Calculated properties

Within DFT (r2SCAN), orthorhombic Zr3AlN (space group Cmcm) is found to have a redness a* less yellowness b* of -4.2.

Zr3Ru (space group I-42m) was studied in DFT (r2SCAN), where its energy of formation equals -0.30 eV per atom.

rhombohedral KZn2(BO3)F2 (0001) (space group R32) was studied in DFT (r2SCAN), where its surface energy equals 0.17 J/m².

pyrite-type GeN2 was studied in r²SCAN+rVV10, where its net moment equals 0.00 μB per atom.

tetragonal Ga4SnSb2Te (space group I-42m) was studied in r²SCAN+rVV10, where its lattice thermal conductivity along a at 300 K by the Boltzmann equation in r2SCAN equals 14.91 W/(m K), its lattice thermal conductivity along b at 300 K by the Boltzmann equation in r2SCAN equals 14.91 W/(m K), its lattice thermal conductivity along c at 300 K by the Boltzmann equation in r2SCAN equals 13.32 W/(m K), its free path beyond which half of the heat is carried at 300 K by the Boltzmann equation in r2SCAN equals 189.2 nm, its mean lattice thermal conductivity with one isotope of each element at 300 K by the Boltzmann equation in r2SCAN equals 14.64 W/(m K) and its share of the heat-carrying phonons' scattering that is by four-phonon collisions at 300 K by the Boltzmann equation in r2SCAN equals 12.7 %.

trigonal LaGaTeO6 (space group P312) was studied in DFT (r2SCAN), where its static permittivity equals 14.2.

Within r²SCAN+D4, orthorhombic YTe5 (space group Cmcm) is found to have a shear modulus of 7 GPa and a Young's modulus of 20 GPa.

orthorhombic MgCoZn (space group Imma) was studied in r²SCAN+DMFT at 600 K with a fixed double counting, where its resistivity's change with a tenth of the assumed scattering rate equals 55 %.